rev-vdW-DF2 gives the band of the symmetric Ge-O stretch of OH bonded to Ge (one mode per cell) at the reacting site before the step Ge-O-H* + HfCl4 → Ge-O-HfCl3* + HCl (earlier: GeCl4 binds at O-H and loses Cl as HCl, then H2O replaces the grafted group's Cl with OH, releasing HCl (three times)) on α-cristobalite SiO$_{2}$(101) surface with 4.9 single silanol groups per nm² (1.6 nm² surface cell) a bond length averaged over the stretching bonds of 1.781 Å.

DFT-PBEsol gives the band of the C-H stretch of CH2 bonded to C and Ru (the higher in wavenumber of 2 such; one mode per cell) at the reacting site after the step Pt(MeCp)Me3 → C9H15Pt* + H* (Pt(MeCp)Me3 dissociates at a C-H bond of the ring's methyl) on Ru(0001)-(2×2)-O (hcp hollow, 1/4 ML) (1.0 nm² surface cell) (remark: the product may have lower forms) a bond length averaged over the stretching bonds of 1.109 Å.

r2SCAN+rVV10 gives the band of the Si-N stretch of NH2 bonded to Si (mixed with the motion of the slab's own bonds; one mode per cell) at the reacting site before the step N-H* + SiCl4 → N-SiCl3* + HCl on NH$_{2}$/NH-terminated β-Si$_{3}$N$_{4}$(0001) (6.0 NH$_{2}$ nm⁻², 6.0 NH nm⁻²) (1.5 nm² surface cell) a bond length averaged over the stretching bonds of 1.728 Å, a bond-parallel Cartesian force constant k$_{∥}$ between the two bonded atoms of 20.2 eV/Å² and a proportion of the band due to the named motion of 79 %.

r2SCAN+rVV10 predicts that the band of the antisymmetric C-H stretch of CH2 bonded to two C (one mode per cell) at the reacting site after the step Si-H* + Ru(EtCp)(dmpd) → Si-Ru(EtCp)* + Hdmpd (dmpd = 2,4-dimethylpentadienyl) on (2×1)-reconstructed Si(100) surface with each dimer atom capped by a single H (1.2 nm² surface cell) (remark: the product may have lower forms) has a bond length averaged over the stretching bonds of 1.097 Å and a bond-parallel Cartesian force constant k$_{∥}$ between the two bonded atoms of 28.6 eV/Å².

DFT-PBEsol predicts that the band of the symmetric Mo-N stretch of N bonded to two C and two Mo (mixed with the motion of the slab's own bonds; one mode per cell) at the reacting site before the step NMe2* + H* → HNMe2 (earlier: HNMe2 dissociates at a bond to H) on clean Mo(110) (1.1 nm² surface cell) has a bond length averaged over the stretching bonds of 2.181 Å.

rev-vdW-DF2 gives the band of the Hf-O stretch of O bonded to C and Hf (mixed with the motion of the slab's own bonds; skeletal bend at Al bonded to six O; 2 modes per cell) at the reacting site after the step O-H* + Hf(OMe)4 → O-Hf(OMe)3* + MeOH on (0001)-oriented α-Al$_{2}$O$_{3}$ with a hydroxylated surface (15.3 bridging OH sites/nm²) (1.4 nm² surface cell) (remark: the product may have lower forms) a bond length averaged over the stretching bonds of 2.009 Å.

DFT-PBEsol predicts that the band of the Hf-O stretch of OH bonded to two Hf (mixed with the bend of OH bonded to two Hf; the higher in wavenumber of 2 such; one mode per cell) at the reacting site after the step O-H* + HfBr4 → O-HfBr3* + HBr on hydroxylated ($\bar{1}$11) surface of monoclinic HfO$_{2}$ with 2.3 terminal OH/nm² and 2.3 bridging OH/nm² (1.3 nm² surface cell) (remark: the product may have lower forms) has a bond length averaged over the stretching bonds of 2.047 Å.

DFT-PBEsol predicts that the band of the Ga-O stretch of O bonded to Ga and Si (mixed with the antisymmetric Si-Cl stretch of Cl bonded to Si; Si-Cl stretch of Cl bonded to Si; one mode per cell) at the reacting site after the step O-H* + Si2Cl6 → O-Si(SiCl3)Cl2* + HCl (SiCl3 = trichlorosilyl) on amorphous InGaZnO4 with 6.9 OH per nm² (1.2 nm² cell) (remark: one small patch, and a learned potential made the glass; the product may have lower forms) has a bond length averaged over the stretching bonds of 1.809 Å.